Formula & Space group & System & Theory & Average outward displacement of the defect's nearest neighbors [Å] & Maximum host-atom displacement Δr_max [Å] \\
\hline
Al₄B₂As₃Sb₃ & P3m1 & neutral arsenic antisite on the antimony site (next to 3 Al and 1 B), 36-atom cell & DFT (PBEsol) & -0.161 & 0.163 \\
CuAu-ordered GaSb₀.₅As₀.₅ & P4̄m2 & neutral gallium-site vacancy, 32-atom cell & DFT (PBE) & -0.300 & 0.468 \\
TaNbO5 & Pm & neutral O vacancy (site 1 of 5), 28-atom cell & DFT (PBE) & 0.098 & 0.240 \\
YMo₄N₅ & P4/mmm & neutral molybdenum-site vacancy, 30-atom cell & DFT (PBEsol) & 0.092 & 0.260 \\
InGaAsBi & R3m & neutral arsenic antisite on the bismuth site, 28-atom cell & DFT (PBE) & -0.193 & 0.196 \\
MgCdSSe & P3m1 & neutral Cd vacancy, 36-atom cell & DFT (r2SCAN) & -0.181 & 0.260 \\
open-framework Si (Si24) & Cmcm & neutral vacancy (site 2 of 3), 60-atom cell & DFT (PBEsol) & -0.360 & 0.506 \\
Mg2SnSiN4 & I-4 & neutral Sn-on-Si antisite, 32-atom cell & DFT (PBEsol) & 0.263 & 0.266 \\
Ga₄Al₂P₅As & Pmm2 & neutral phosphorus-site vacancy (site 1 of 5), 48-atom cell & DFT (PBEsol) & -0.213 & 0.263 \\
Ba₃CaRu₂O₉ & P3̄m1 & neutral barium-site vacancy (site 2 of 2), 30-atom cell & DFT (PBEsol) & 0.021 & 0.145 \\
Ga₅Al₃Se₆S₂ & P3m1 & neutral aluminum-site vacancy (site 1 of 3), 48-atom cell & PBE+D3(BJ) & 0.031 & 0.767 \\
Bi₂Sb₂Se₃Te₃ & P1 & neutral selenium-site vacancy (next to 2 Bi and 4 Sb), 30-atom cell & PBE+D3(BJ) & -0.092 & 0.486 \\